Computed values

r2SCAN run on ordered Ga0.25Al0.75P0.75As0.25 [R3m, No. 160], neutral V_P center (next to 4 Al), 32-atom cell, from the pure elements (remark: doubtful: it includes the strain energy of another functional's geometry) finished: formation energy = 4.44 eV
r2SCAN+D3(BJ) run on Mg2CdSnO4 [Pm, No. 6], neutral V_O center (next to 1 Cd, 1 Mg and 2 Sn), 32-atom cell, from the pure elements (remark: doubtful: it includes the strain energy of another functional's geometry) finished: formation energy = 3.39 eV
LDA run on TaMoN2 [P-6m2, No. 187], neutral V_Mo center, 36-atom cell, from the pure elements (remark: doubtful: it includes the strain energy of another functional's geometry) finished: formation energy = -0.08 eV
PBEsol+D3(BJ) run on InAl2P3 [Pmm2], neutral Al vacancy (site 3 of 3), 24-atom cell, from the pure elements (remark: doubtful: it includes the strain energy of another functional's geometry) finished: formation energy = 4.80 eV
PBE run on ordered Sb2Se1.5Te1.5 [P-1, No. 2], neutral V_Sb center (site 2 of 2), 30-atom cell, from the pure elements (remark: doubtful: it includes the strain energy of another functional's geometry) finished: formation energy = 1.34 eV
r2SCAN run on AgCu4Al5 [Cm], neutral Ag-on-Cu antisite (next to 2 Ag, 7 Al and 3 Cu), 30-atom cell, from the pure elements (remark: doubtful: it includes the strain energy of another functional's geometry) finished: formation energy = 0.68 eV
PBEsol run on lithium orthothioborate [Pnma, No. 62], neutral V_S center (site 2 of 2), 28-atom cell, from the pure elements finished: formation energy = 3.90 eV
PBEsol run on YPdAl [P31m, No. 157], neutral V_Pd center (next to 3 Al and 6 Y), 27-atom cell, from the pure elements finished: formation energy = 2.31 eV
PET-MAD-S 1.6 (machine-learned potential) run on silver arsenide [P6_3cm, No. 185], neutral V_As center, 24-atom cell, Ag-rich finished: formation energy = 1.00 eV
PBEsol run on antiperovskite Ca3SnO [Pm-3m, No. 221], neutral V_Sn center, 35-atom cell, from the pure elements finished: formation energy = 4.18 eV
PET-OMAD-S (machine-learned potential) run on ordered Hf0.5Ti1.5CN [Pmm2, No. 25], neutral V_Hf center, 32-atom cell, from the pure elements finished: formation energy = 6.15 eV
PBE run on AsPTe3, neutral P vacancy in a sheet, 30-atom cell, from the pure elements (remark: doubtful) finished: formation energy = 1.34 eV
GFN1-xTB (tight binding) run on 4H-germanium, neutral V_Ge center (site 2 of 2), 32-atom cell, from the pure elements finished: formation energy = 0.78 eV
PBE run on ordered PtNiGe0.5Si1.5 [Pm, No. 6], neutral V_Pt center (site 2 of 2), 32-atom cell, from the pure elements (remark: doubtful: it includes the strain energy of another functional's geometry) finished: formation energy = 1.56 eV
MACE-MPA-0 (machine-learned potential) run on Ba2NbSnO6 [P4/mmm, No. 123], neutral V_O center (next to 1 Nb and 1 Sn), 30-atom cell, from the pure elements finished: formation energy = 4.61 eV
r2SCAN run on Sc6InN7 [C2/m, No. 12], neutral V_N center (site 4 of 4), 42-atom cell, from the pure elements finished: formation energy = 4.15 eV